DFT results

When a single Ag adatom on Si(111), with one H on each top Si atom is calculated with transition-state theory on r2SCAN+rVV10 (remark: this method missed its lab check on barriers; may depend on the cell and k-mesh), the single-path hopping rate in the most favorable direction at 25 °C is 7.1e+10 s⁻¹.

We ran scalar-relativistic PBE0 on a two-atom system of uncharged Sc and Lu in free space (lowest state found, referenced to the free atoms) (remark: not checked against measurements) and found that its E_int at R = 0.3 Å is 8466.6 eV, its E_int at R = 0.35 Å is 5635.1 eV, its E_int at R = 0.4 Å is 3855.2 eV, its E_int at R = 0.45 Å is 2679.4 eV, its E_int at R = 0.5 Å is 1905.9 eV and its E_int at R = 0.6 Å is 1036.5 eV.

When the band of the O-H stretch of OH bonded to Si (2 modes per cell) at the reacting site before the step O-H* + Hf(MeCp)2Me(OMe) → O-Hf(MeCp)2(OMe)* + CH4 on hydroxylated α-cristobalite SiO2(101) (single silanols, 4.9 OH/nm²) (A_cell = 1.6 nm²) is calculated with r2SCAN+rVV10 (remark: not checked against measurements), the IR intensity per cell from the dynamic dipole normal to the surface is 8.9 km/mol.

We ran harmonic transition-state theory on r2SCAN+rVV10//rev-vdW-DF2 on the reaction N2H4* → 2 NH2* on Mo(110) precovered with 1.7 PhEt per nm² (1.75 nm² cell, PhEt: ethylbenzene) (remark: the same calculation in rev-vdW-DF2 missed its lab check on clean surfaces' barriers; the search may have missed a lower arrangement of the layer; any barrier to entering the layer is left out) and found that its log₁₀ of the reaction probability per gas-surface collision at 300 °C, without blocking by the layer is 0.0.

When tetrakis(dimethylamido)hafnium adsorbed on a full inhibitor layer of butylamine (bound by BuNH2 → C4H10N* + ½ H2; 2.5 per nm²), less one molecule per cell, on clean Ru(0001) (slab cell with a surface area of 1.57 nm²) is calculated with transition-state theory on optB88-vdW//r2SCAN+rVV10 (remark: not checked against measurements; with estimated vibrations), the Arrhenius activation energy of molecular desorption at 250 °C is 1.63 eV, the log10[k_des,mol (s⁻¹)] at 150 °C is 4.2, the log10[k_des,mol (s⁻¹)] at 250 °C is 7.9 and the log10[k_des,mol (s⁻¹)] at 350 °C is 10.4.

We ran harmonic transition-state theory on RPBE//rev-vdW-DF2 on the reaction Rh(cod)(Cp)* + O* → Rh(cyclo[CCHCHCHCH])(cod)* + OH* on Rh(111) precovered with 5.1 O per nm² (1.57 nm² cell, cod: 1,5-cyclooctadiene) (remark: the barrier may be too high, as the path starts above the reactants' lowest state; a lower path, on which other bonds change too, may exist; may be too fast, as any rise to the separated fragments isn't counted) and found that its log10 of the forward reaction rate per site in s⁻¹ at unit coverages and 200 °C is 1.6, its log10 of the forward reaction rate per site in s⁻¹ at unit coverages and 300 °C is 3.5 and its log10 of the forward reaction rate per site in s⁻¹ at unit coverages and 400 °C is 4.9.

When gaseous Ti(OH) (name: hydroxotitanium) is calculated with CCSD(T)//ωB97X-D3(BJ) (remark: not checked against measurements), the anion VDE is 0.95 eV.

We ran RPBE + Boltzmann transport on MgCuSn (F-43m) (remark: the same calculation in r2SCAN missed its lab check) and found that its electron-phonon resistivity ρ_e-ph at T = 295 K is 6.72 μΩ cm, its electron-phonon resistivity ρ_e-ph at T = 373 K is 8.63 μΩ cm and its electron-phonon resistivity ρ_e-ph at T = 673 K is 15.9 μΩ cm.

We ran optB88-vdW//r2SCAN+rVV10 on bis(ethylbenzene)molybdenum adsorbed on a full inhibitor layer of acetylacetone (enol) (bound by Hacac → C5H7O2* + ½ H2; 3.4 per nm²) on bare TiN(100) (1.78 nm² cell) (remark: not checked against measurements) and found that its E_ads of the molecule (negative = bound) is -0.89 eV.

When the reaction HfCp(NMe2)3 → C11H22HfN3* + H* (by C-H scission; HfCp(NMe2)3 = (cyclopentadienyl)tris(dimethylamido)hafnium) at a full inhibitor layer of butyl(dimethylamino)dimethylsilane (bound by SiMe2(nBu)(NMe2) → SiC8H20N* + ½ H2; 1.3 per nm²), less one molecule per cell, on clean Cu(111) (lateral cell area 1.48 nm², under 10 Pa of gas) is calculated with transition-state theory on optB88-vdW//r2SCAN+rVV10 (remark: not checked against measurements; with estimated vibrations), the Arrhenius activation energy of the reaction from the adsorbed state at 250 °C is 0.60 eV, the log10 of the surface reaction rate constant relative to the adsorbed state, k in s⁻¹, T = 250 °C is 7.0, the log10(k_rev/s⁻¹) at 250 °C is 11.4 and the decadic logarithm of the reaction probability per incident molecule at 250 °C is -0.2.

We ran r2SCAN molecular dynamics on the recoil ejection of WCl from the surface of Cl/W(110) at a coverage of 4.7 atoms/nm² (kick along the outward normal to the group WCl as a whole with ligands that it shared with its neighbours, which has 10 W-W, 1 W-Cl and 2 Cl-W bonds to the surface and whose W lies 1.83 Å below the highest atom, 0.85 nm² cell at 0 K, one trajectory after a recoil of 13.84 eV) and found that its Δr_max of the slab atoms as the ejected WCl comes clear is 1.08 angstrom.

We ran harmonic transition-state theory on rev-vdW-DF2 on *AlCl3 + *CoCl2 → *AlCl4 + *CoCl on the mixed Al/Co-terminated CoAl(110) surface (remark: this method missed its lab check on barriers; a bond is so stretched that an adsorbate may be little more than its pieces; the program warned about an electronic state; only an estimate, as no saddle converged) and found that its log10 of the reverse rate constant in s⁻¹ at 300 °C, per site at unit coverages is -2.6.

We ran r²SCAN on an O atom (bonded to 1 In, 1 Ga and 2 Zn at 1.84 to 2.34 Å) in a-InGaZnO4 at a low density of 5.53 g/cm³ (undefected host, quenched structure no. 2) (remark: such values missed their lab check; a learned potential made the glass) and found that its C_Q (e²qQ/h) of ¹⁷O is 3.61 MHz and its η (EFG) is 0.60.

We ran GGA-PBEsol on randomly distributed O interstitials in NiAl (Pm-3m) (11.8 defects per 100 lattice sites) and found that its ρ is 5.75 g/cm^3 and its volume change relative to the perfect crystal with the same number of lattice sites (uncertainty at least 0.5 percentage points) is 10.5 %.

When oxygen-site tellurium in monoclinic HfO2 (O site, CN = 4 (Hf), d_avg = 2.20 Å, M = 1 μB (q = +5), 0 μB (q = +4), metastable at q = +4) is calculated with HSE06 (remark: it has rearranged away from the named sites; one charge is never the lowest (negative U); an unsure charge correction), the generalised configuration coordinate offset ΔQ between the +5 and +4 charge states is 3.37 amu^½ Å and the largest atomic displacement between the +5 and +4 charge states is 0.27 angstrom.

We ran r²SCAN on oxygen-site carbon in monoclinic ZrO2 (P21/c) (at the 4e position, surrounded by 3 zirconium and 1 oxygen atoms averaging 2.21 Å away) and found that its number of unpaired electrons in the +6 charge state is 0.0, its number of unpaired electrons in the +4 charge state is 0.0, its number of unpaired electrons in the +3 charge state is 1, its number of unpaired electrons in the +2 charge state is 0.0, its number of unpaired electrons in the +1 charge state is 1 and its number of unpaired electrons in the 0 charge state is 0.0.

When SOCl2 adsorbed on hydroxylated anatase TiO2(001), with 4.7 terminal OH per nm² (coverage 0.78 per nm², intact) is calculated with HSE06-D3//r2SCAN+rVV10 (remark: not checked against measurements; the real surface's reconstruction is left out), the E_ads (negative for stable adsorption) is -0.67 eV.

We ran rev-vdW-DF2 on AlH2(CH2CHCH2)(a) → AlH2(a) + CH2CHCH2(a), RhAl(110), Al/Rh termination and found that its aluminum-carbon distance in the activated complex (bond being broken) is 2.90 angstrom, its modulus of the imaginary harmonic frequency of the transition structure on a rigid slab is 109 cm^-1, its Q_ads^TS (Bader, net) is 0.16 e and its zero-point energy correction to the forward activation energy is -0.01 eV.

We ran ωB97M-V//ωB97X-D3(BJ) on the gas-phase dissociation PMe2Ph⁺ → PMePh⁺ + CH3 (remark: not checked against measurements) and found that its E_diss at 0 K is 2.65 eV.

When a 5-layer stack of WSe2 in AbA BcB CbC BcB AbA stacking (atomic planes listed from the bottom, A/B/C for anions and a/b/c for cations) is calculated with LDA (remark: not checked against measurements; the LDA lacks long-range dispersion), the interlayer adhesion energy per interface is 12.94 meV/Å².

We ran ωB97M-V//ωB97X-D3(BJ) on the gas-phase ligand exchange SiHCl3 + Al(N(CH3)2)3 → SiCl3N(CH3)2 + AlH(N(CH3)2)2 and found that its Eckart tunneling correction factor for the highest transition state at 100 °C is 1, its Eckart tunneling correction factor for the highest transition state at 200 °C is 1, its Eckart tunneling correction factor for the highest transition state at 300 °C is 1 and its Eckart tunneling correction factor for the highest transition state at 400 °C is 1.

When the reaction Si-O + HF → Si-F + H-O of one molecule with one Si-O bond in phosphosilicate glass with one P to eight Si (modelled as Si32P4O74) (at one 1.62 Å bond picked for a low transition state, with the attacked Si bonded to 4 O, and the leaving O to 2 Si at an angle of 132° to the bond) is calculated with PBE0-D3(BJ) on r2SCAN+rVV10 geometries (remark: barely checked against measurements; the glass is a bond-switching model; probably about 0.2 eV too low, to judge by coupled cluster on molecules), the TS energy (relative to the isolated molecule and bare glass) is 0.60 eV and the E_a (from the molecule's lowest state next to the bond) is 1.14 eV.

When Tl substituting for In at the (111) coherent twin boundary in InP (F-43m) (rotation twin, charge state 0, relative to the same site in the bulk) is calculated with HSE06 on r2SCAN geometries (VASP) (remark: not checked against measurements), the E_site (hexagonal stacking, 1.3 Å from the fault midplane toward the anion face) is -0.001 eV and the site energy at 2.1 Å from the fault center toward the cation face (cubic stacking) is 0.009 eV.

We ran HSE06 ΔSCF on r2SCAN+rVV10 geometries on a surface N atom (bonded to 2 H and Si, and to Mg of the adsorbate; donating an H bond to N; 0.1 Å above the adsorbate-free surface's top heavy atom) beside intact adsorbed MgCp2 on β-Si3N4(0001) termination carrying 6.0 NH2 + 6.0 NH per nm² (adsorbed at a surface density of 0.67 × 10¹⁴ per cm²) (remark: its lab check passed, but had no case like this; partly dissociated, with a bond stretched by over 18%) and found that its binding energy E_b of the nitrogen 1s level with respect to the vacuum level of the surface without adsorbates (calibrated to one measured line) is 402.48 eV and its ΔBE(N 1s) vs. the substrate peak is 2.05 eV.

When wurtzite GaN with 8.33% Zn and 8.33% Sn on the cation sublattice (zero pressure, one Ga40Zn4Sn4N48 SQS, single-domain state) is calculated with r²SCAN (remark: the same calculation in r2SCAN+rVV10 missed its lab check), the piezoelectric coefficient d33 is 3.2 pm/V, the piezoelectric coefficient d31 is -1.6 pm/V, the piezoelectric coefficient d15 is -3.4 pm/V and the d33,f of a substrate-clamped film along the c axis is 2.35 pm/V.

When the elementary step SiCl3* + * → SiCl2* + Cl* on Ir(111) is calculated with rev-vdW-DF2, the chlorine-silicon distance in the activated complex (bond being broken) is 2.49 angstrom, the modulus of the imaginary harmonic frequency of the transition structure on a rigid slab is 81 cm^-1, the Q_ads^TS (Bader, net) is 0.37 e and the zero-point energy correction to the forward activation energy is -0.02 eV.

We ran scalar-relativistic r2SCAN on a two-atom system of uncharged H and Sc in free space (energetically lowest electronic state obtained) and found that its energy spacing of the two most stable electronic configurations identified at an interatomic distance of 0.25 Å is 0.09 eV, its energy spacing of the two most stable electronic configurations identified at an interatomic distance of 0.3 Å is 0.04 eV, its energy spacing of the two most stable electronic configurations identified at an interatomic distance of 0.35 Å is 0.01 eV, its energy spacing of the two most stable electronic configurations identified at an interatomic distance of 0.4 Å is 0.04 eV, its energy spacing of the two most stable electronic configurations identified at an interatomic distance of 0.45 Å is 0.12 eV and its energy spacing of the two most stable electronic configurations identified at an interatomic distance of 0.5 Å is 0.25 eV.

We ran ωB97M-V//ωB97X-D3(BJ) on the gas-phase dissociative electron attachment e⁻ + Hf(NMe2)2 → Hf(NMe2) + NMe2⁻ (remark: not checked against measurements) and found that its minimum energy thermochemically required for the reaction at 0 K is 3.42 eV.

When an ordered monolayer of the thiol C8H18S (R-SH → RS* + ½ H2, R = octyl) on clean Au(111) (molecules packed at 3.92 per nm², 2 to a cell) is calculated with BEEF-vdW on rev-vdW-DF2 geometries (remark: not checked against measurements; without the herringbone reconstruction), the WF of the uncoated surface is 5.39 eV.

We ran PBEsol ΔSCF on HSE06 geometries on a Si atom (bonded to 4 O at 1.53 to 1.69 Å; 1.5 Å from the defect's centre; 4.0 Å into the amorphous SiO2 from the interface) at an O dangling bond (backed by one Si) (charge -1; 5.5 Å into the amorphous SiO2 from the interface) in a stack of model 3 of the SiO2/Si(001) interface (remark: atoms' shifts narrowly missed their lab check; one small model of the interface; the frozen core made Si's shifts 12% too large in test molecules) and found that its ΔBE (Si 2p, same atom, with defect minus without) is -2.59 eV, its contribution of initial-state effects to the silicon 2p XPS shift compared with the same atom without the defect is -2.50 eV and its final-state component of the Si 2p CLS vs. the same atom in the defect-free cell is -0.09 eV.

When interstitial oxygen in GaAl7N8 (Cm) (alloy with ordered site occupancies) is calculated with r2SCAN with HSE06 band edges (remark: a lower state may be missing), the zero-phonon line energy E_ZPL for capture of an electron by the defect with charge +1 is 4.11 eV, the lattice reorganization energy λ (e⁻ capture, initial q = +1) is 1.35 eV, the average phonon energy for electron capture in charge state +1 is 78 meV, the classical energy barrier to non-radiative electron capture by the defect in charge state +1 is 1.41 eV and the PL band width W(300 K) for electron capture by the +1 state is 0.80 eV.

We ran GGA-PBEsol on Rh_3 cluster on the clean W-terminated WC(0001) surface (lowest-energy isomer identified, without surface reaction) (remark: the same calculation in r2SCAN+rVV10 missed its lab check) and found that its −E_form per atom of the adsorbed cluster, relative to isolated adatoms (positive = stable) is 0.19 eV, its adatom detachment energy (one atom, final state an isolated adatom) is 0.49 eV, its energy per atom relative to the bulk metal is -0.25 eV and its cluster binding energy per atom with respect to atoms in vacuum (> 0 if bound) is 6.93 eV.